Computed values

Formula	Space group	System	Method	Remark	Result
In substituting for one Si atom at a depth of 0.6 Å in Co/Si-terminated CoSi(100)	-	In relaxes off the site	r2SCAN+rVV10 on rescaled rev-vdW-DF2 geometries	the same calculation in rev-vdW-DF2 missed its lab check on pure metals; the slab may have a lower magnetic state; the clean slab may be magnetic	E<sub>form</sub>(In_Si) with respect to InH<sub>3</sub>(g) − 3/2 H<sub>2</sub>(g) and solid Si -0.82 eV
Si substituting for Mo at the coincidence interface of tetragonal MoSi2(110) with N-terminated wurtzite AlN(000-1)	-	substituting on the most compressed Mo site, one antisite atom per 0.71 nm², matched at 4:9 surface cells, rotated by 0.1°, AlN strained by -2.8% and -3.1%	DFT-r2SCAN	not checked against measurements; an idealized interface, with no sites tried inside the AlN	solute binding energy relative to a substitutional site in bulk MoSi<sub>2</sub>, negative if bound -5.03 eV
reaction Ru(dmpd)* → Ru* + dmpd* on Ru(10-15)	-	dmpd: 2,4-dimethylpentadienyl	harmonic transition-state theory on r2SCAN+rVV10//rev-vdW-DF2	the same calculation in rev-vdW-DF2 missed its lab check on barriers; an earlier saddle may be higher	log10 of the rate constant of the forward reaction in s⁻¹ at 200 °C 9.9; log10 of the rate constant of the forward reaction in s⁻¹ at 300 °C 10.3; log10 of the rate constant of the forward reaction in s⁻¹ at 400 °C 10.7; log₁₀(k_−1/s⁻¹), reverse step, per site with θ = 1 for each reacting adsorbate, T = 300 °C 7.6
an O vacancy near the interface of amorphous SiO2 on amorphous InGaZnO4	-	3.1 Å into the amorphous InGaZnO4 from interface 2, total charge 0, reaction: the O vacancy + H2 → 2 H on its cations	r2SCAN+rVV10	one path at one site in one model; an end point may not be fully relaxed; more than one step, with one saddle converged; the path dips below its start; the reactants have a lower arrangement; not checked against measurements	barrier for the forward reaction 0.15 eV
clean Cu(111)	-	Si atom (bonded to H and 3 C) of intact adsorbed SiHMe3, coverage 1.14 per nm²	r2SCAN ΔSCF on r2SCAN+rVV10 geometries	not checked against measurements	core-level Si 2p3/2 binding-energy shift (relative to Si bonded to H and 3 C in gaseous SiHMe3, after adding the adsorbate-free surface's work function) -0.85 eV; initial-state part of the Si 2p3/2 shift (relative to Si bonded to H and 3 C in gaseous SiHMe3, after adding the adsorbate-free surface's work function) 1.51 eV; final-state (screening) part of the Si 2p3/2 shift (relative to Si bonded to H and 3 C in gaseous SiHMe3, after adding the adsorbate-free surface's work function) -2.36 eV
InP	-	native P interstitial (P<sub>i</sub>), charge 0, spin 1/2, about Cs symmetry, nucleus: P with 4 In at 2.55 to 2.58 Å, 3.4 Å from the atom with the most spin, mean of 2 alike	DFT-HSE06	the isotropic part lacks core polarization	smallest-magnitude principal value of the ³¹P hyperfine tensor 74.1 MHz; intermediate-magnitude principal value of the ³¹P hyperfine tensor 74.2 MHz; ³¹P principal hyperfine coupling constant (largest in magnitude) 94.2 MHz
tin atom replacing selenium in a free-standing 1T-PtSe<sub>2</sub> monolayer	-	-	rev-vdW-DF2	-	favoured charge state q for E<sub>F</sub> in the middle of the gap 0.00 e
corundum (Al<sub>2</sub>O<sub>3</sub>)	-	Cl–vacancy defect pair (Cl<sub>O</sub>–Vac<sub>Al</sub>), charge -1, spin 1/2, about C1 symmetry, nucleus: Al with 6 O at 1.82 to 2.00 Å, 1.88 Å from the atom with the most spin	r2SCAN on HSE06 geometries	the isotropic part lacks core polarization	²⁷Al isotropic hyperfine coupling constant -18.2 MHz; ²⁷Al dipolar hyperfine coupling b (A<sub>∥</sub> = a<sub>iso</sub> + 2b) 1.09 MHz
hydroxylated (101) surface of α-cristobalite SiO<sub>2</sub>, 4.9 OH nm⁻², all single silanols	-	reaction O-Zr(NMe2)3* + H → O-Zr(NMe2)2(NMeCH2)* + H2 (hydrogen abstraction by a radical; following O-H* + Zr(NMe2)4 → O-Zr(NMe2)3* + HNMe2; the grafted Zr is bonded to one O and one OH of the surface), 1.63 nm² cell	rev-vdW-DF2//r2SCAN+rVV10	not checked against measurements; no saddle was found	overall reaction barrier, maximum energy rise from any state to a subsequent state, including product desorption 0.10 eV
4H-SiC	P6<sub>3</sub>mc	Pb-on-Si substitution (Pb<sub>Si</sub>), 4H polytype, hexagonal (h) Si site, neutral, 1e20 defects/cm³	HSE06 (partly with r2SCAN force constants) + T-matrix and Boltzmann transport	the same calculation in r2SCAN missed its lab check; from a small supercell, whose images affect the defect strongly	in-plane (⊥ c) lattice thermal conductivity at room temperature 148 W/(m·K); c-axis lattice thermal conductivity κ<sub>L</sub> at room temperature 129 W/(m·K)
gas-phase Co(SiH<sub>3</sub>)(CO)<sub>2</sub> fragmentation yielding Co(CO)<sub>2</sub> and SiH<sub>3</sub>	-	-	PBE0-D3(BJ)//ωB97X-D3(BJ)	not checked against measurements; the double hybrid and the other functionals disagree; a ground state's spin is unsure	BDE at 0 K 1.92 eV
CHCCH adsorbed on Si-terminated PtSi(011) (axes b < a < c)	-	-	RPBE//rev-vdW-DF2	the same calculation in rev-vdW-DF2 missed its lab check	formation energy relative to CH<sub>4</sub>(g) and H<sub>2</sub>(g) 4.53 eV
aqueous Ge(OH)<sub>3</sub>-OGeH<sub>3</sub> + F⁻ reaction (Ge–O cleavage, GeO<sub>2</sub> cluster model)	-	3 further explicit waters, etchant at 1 mol/L, associative path	LC-ωPBE-D3(BJ)/SMD//B3LYP-D4	this method missed its lab check	effective activation Gibbs energy at 25 °C (maximum rise above the lowest preceding minimum, reactants included) 80.0 kJ mol⁻¹; log10 k (Eyring, per bond, k in s⁻¹, 25 °C, 1 M etchant) -1.2
gaseous Ti(NMe2)3(hmds)	-	hmds: bis(trimethylsilyl)amido	PBE0-D3(BJ)	-	closest Ti-N separation between the central atom and its ligands 1.897 Å; longest Ti-N bond length, centre to ligand 1.937 Å; intrinsic atomic orbital partial charge on the central titanium 1.34 e; Bader partial charge on the Ti centre 2.13 e
non-crystalline In–Ga–Zn oxide with [In]:[Ga]:[Zn] = 1:2:1	-	In atom (with a share of the trapped electrons; neighbours O at 2.09, 2.10, 2.17 and 2.62 Å; nearest metal In at 2.73 Å; 3.89 Å from the defect) at an O vacancy holding one H (charge -1; as H on metal; the missing O was bonded to 1 Ga and 3 Zn; nearest metals Zn at 1.7 Å, Zn at 1.8 Å, Zn at 2.3 Å, Ga at 2.8 Å and In at 3.5 Å)	LAK on r2SCAN geometries	such values missed their lab check, which had only other elements; a learned potential made the glass; metals trap two of the electrons, and in HSE06 such forms are almost never as stable as charge +1	quadrupole coupling constant C_Q of ¹¹⁵In 337 MHz; EFG asymmetry parameter η 0.88
free As⁰ atom	-	lowest spin-unrestricted state found	scalar-relativistic r2SCAN	-	net number of unpaired spins 3; highest occupied orbital energy -6.31 eV